Within r2SCAN, AcRuSn2 in #11 is found to have a ΔHf of -0.52 eV per atom.
beryllium-doped BAs containing 35 mol% BP, with a dopant concentration of 10^20.4 cm⁻³, grown at 725 °C and anion share 0.6 was studied in our DFT code (r2SCAN), where its acceptor energy level equals 0.0556 eV.
fourfold H beside Sn and Si in Y2O3 at Δμ(O) = −4 eV was studied in VASP (PBEsol, Makov-Payne), where its relaxation energy of the first added electron equals 1.20 eV, its optical trap depth E_opt for the first electron equals 2.69 eV and its correlation energy U of the defect center equals -0.464 eV.
Within HSE06, CdPbAs4P10 in #62 is found to have a computed E_gap of 1.97 eV.
Within B3LYP-D3(BJ), Ge(CH3)2(OCH3)2 (T = 430 °C) is found to have a TS energy on the oxide surface of 0.32 eV and a reaction energy ΔE on oxide of -0.27 eV.
Be2Al2SnO7 in #155 was studied in r2SCAN+rVV10, where its density equals 3.41 g/cm^3, its decomposition energy ΔEd (compound minus competing phases) equals 237 meV/atom and its atomisation energy per atom equals 5.90 eV per atom.
Within r2SCAN+rVV10, the (11-23) surface of HgSnCl6 in R-3 is found to have a surface formation energy of 0.28 J/m2.
Ru3ZnGaAl3 in #99 was studied in r2SCAN, where its ΔHf equals -0.54 eV per atom.
a solid solution of 10 mol% BP in BAs, Be-doped at a level of 10^19.78 cm⁻³, grown under hydrogen (10^−3 bar, 900 °C, anion share 0.25) and thermally annealed at 575 °C was studied in HSE (25% exact exchange, 33% in cubic BN) defect energies in mass action (remark: in holes, at the solubility limit), where its log10 of the doping limit per cubic centimeter equals 19.00.
MgPtGa in Pnma was studied in r2SCAN, where its density equals 9.53 g/cm^3, its decomposition energy ΔEd (compound minus competing phases) equals -27 meV/atom, its atomisation energy per atom equals 4.19 eV per atom and its density of states at the Fermi level equals 0.31 per eV per atom.
Within r2SCAN+rVV10, a (110) slab of Ra3BiBO3 in #31 (remark: perhaps lowered by a distortion) is found to have a surface formation energy of 0.58 J/m2.
Within r2SCAN+rVV10, a (011) slab of BeInF3 in #62 is found to have a surface formation energy of 0.25 J/m2.
Within rev-vdW-DF2, a (01-13) slab of 2H-CdI2 is found to have a surface formation energy of 0.17 J/m2.
Within our DFT code (LDA), the CN-functionalized carbon face of −3%-strained 3C-SiC(111) is found to have an energy of grafting of 0.756 eV per site, a depth of the valence band maximum below the vacuum level of 11.5 eV and an electron affinity of 10.4 eV.
Si: silicon with 1 C, 1 N and 2 H added, and 1 Si removed, in charge state −1, structure 672ebb was studied in r2SCAN, where its E − E_start equals -1.82 eV.
BaCN2 in I4/mcm was studied in r2SCAN, where its average volume per atom equals 16.3 Å3/atom.